Simulation summary

Calculations on Li2TlSe2 (space group No. 139) with TPSS yield a density of electronic states g(E) within roughly 0.2 eV on either side of the Fermi level of 0.504 states/eV per atom. With LAK, we obtain for Sr2TiNbO6 (space group No. 123) (+1.5% biaxial strain in the (001) plane) a density of electronic states g(E) within roughly 0.2 eV on either side of the Fermi level of 0.212 states/eV per atom. Calculations on In2AuP3 (space group No. 156) with LDA yield a density of electronic states g(E) within roughly 0.2 eV on either side of the Fermi level of 0.497 states/eV per atom. Calculations on TaWN2 (space group No. 44) with LAK yield a density of electronic states g(E) within roughly 0.2 eV on either side of the Fermi level of 0.342 states/eV per atom and a Fermi velocity averaged over the Fermi surface of 5.382 10⁵ m/s. With SCAN, we obtain for PdSb (space group No. 216) a density of electronic states g(E) within roughly 0.2 eV on either side of the Fermi level of 0.707 states/eV per atom. Calculations on GeSb2S4 (space group No. 166) (+0.5% biaxial strain in the (0001) plane) with LDA (remark: doubtful: it relaxed to a cell whose proportions differ from the given one's by over 8%) yield a density of electronic states g(E) within roughly 0.2 eV on either side of the Fermi level of 0.397 states/eV per atom, an E_strained − E_unstrained of 0.440 meV/atom and a half-trace of the in-plane stress tensor (compression negative) of 0.602 GPa. Calculations on RuPtGeSi (space group No. 99) with PBE yield a density of electronic states g(E) within roughly 0.2 eV on either side of the Fermi level of 0.405 states/eV per atom and a Fermi velocity averaged over the Fermi surface of 4.443 10⁵ m/s. With PBEsol, we obtain for Ru6CN2 (space group No. 149) (on the lattice of Ta6CN2) a density of electronic states g(E) within roughly 0.2 eV on either side of the Fermi level of 1.328 states/eV per atom. Calculations on NbWCN (space group Pmma) (-1.5% biaxial strain in the (001) plane) with r²SCAN yield a density of electronic states g(E) within roughly 0.2 eV on either side of the Fermi level of 0.195 states/eV per atom and a half-trace of the in-plane stress tensor (compression negative) of -11.64 GPa. Calculations on Ta2NbGe6 (space group C222) (+3% biaxial strain in the (010) plane, other dimensions held) with WC yield a density of electronic states g(E) within roughly 0.2 eV on either side of the Fermi level of 0.403 states/eV per atom. With r²SCAN, we obtain for TiNb2TaC4 (space group No. 10) (+3.6% uniaxial strain along [010], other dimensions held) a density of electronic states g(E) within roughly 0.2 eV on either side of the Fermi level of 0.347 states/eV per atom, an E_strained − E_unstrained of 24.19 meV/atom and a uniaxial stress (tension positive) of 18.61 GPa. Calculations on Al2NP (space group No. 166) with PBEsol yield a density of electronic states g(E) within roughly 0.2 eV on either side of the Fermi level of 0.206 states/eV per atom and a Fermi velocity averaged over the Fermi surface of 8.206 10⁵ m/s.